First-principles data

| compound | symmetry | system | functional | result |
|---|---|---|---|---|
| Zr₃Al₂O | P4₁32, no. 213 | - | HSE | electronic density of states near the Fermi level (within about 0.4 eV) 0.330 states/eV per atom |
| Ba2AuO2I | R-3m | (11-20) surface, 10.8 Å film | MACE-MPA-0 (machine-learned potential) | surface energy σ 0.43 J/m2 |
| BaZnP | C2/m | (110) surface, 11.7 Å film | r²SCAN | calculated minimum vertical band gap 0.693 eV |
| PdSe₂ | Pa3̄, no. 205 | - | vdW-DF | electronic density of states near the Fermi level (within about 0.4 eV) 0.558 states/eV per atom |